With r²SCAN, we obtain for TaHf3Sc8N12 in C2/m a ρ × λ of 12.7 10⁻¹⁶ Ω m², a ρλ figure of merit along the optimum axis of 12.0 10⁻¹⁶ Ω m², a ρλ along the worst axis of 13.8 10⁻¹⁶ Ω m² and a net transport spin polarization along the majority-spin direction of 0.00 %. With r2SCAN+rVV10, we obtain for zinc-blende TcN an E_form of -0.03 eV/atom. Calculations on NbBa2Li3N4 in C2/c with HSE06 yield a total magnetic moment per atom of 0.00 μB/atom. Calculations on the (010) surface of YIn11N12 in Cm with r2SCAN+rVV10 yield a γ_surf of 1.70 J/m². Calculations on LaAsSe in Pnma (temperature: 300) with r2SCAN+rVV10 yield a phonon thermal conductivity along the c axis at 300 K from r2SCAN Boltzmann transport calculations of 3.07 W m-1 K-1. Calculations on CuTcSc2 in Pmma with r²SCAN yield a shear modulus of elasticity of 28 GPa and a modulus of elasticity of 77 GPa. With r²SCAN, we obtain for Sc2Tc3Al in P63/mmc an average volume per atom of 16.8 A^3/atom. Calculations on In2CsSbAs (100) in Pnma with r2SCAN+rVV10 yield an E_vac − EF of 3.15 eV. With r2SCAN, for the best-conducting or the mean polarisation, we obtain for V2Ba2O5 in P4/mmm (remark: above a zero of ε1 at 0.75 eV that is too damped to count) a lowest plasmon excitation energy (polarization-averaged or polarized along the best-conducting direction) of 1.95 eV. Calculations on Cu2SeS in P4/nmm with r2SCAN, for the best-conducting or the mean polarisation yield a lowest plasmon excitation energy (polarization-averaged or polarized along the best-conducting direction) of 2.06 eV. With r2SCAN, with independent particles, we obtain for OsCoRe3 in Cmcm (gap: HSE06, wavelength: 365, period: 100, width: 30, height: 150) a film RI at 365 nm of 3.92 and a film k at 365 nm of 3.77. With r²SCAN, we obtain for the (311) surface of SnGe in F-43m a γ_surf of 0.99 J/m².